Computed values

[HISS] tetragonal Sr2ScPt4Zn3 (#115), neutral zinc-on-scandium antisite defect (ZnSc), 40-atom simulation cell: electronic DOS in a window of about ±0.4 eV centered on the Fermi energy = 0.295 states/eV per atom
[GGA-PBEsol] tetragonal RbNa2TaSe4(100) (#121), d_slab = 11.3 Å: ionization potential = 5.8 eV